[DFT-r2SCAN] CaIrB (Cmce), 193Ir Mössbauer spectrum: Ir isomer shift relative to Ir metal = 1.93 mm/s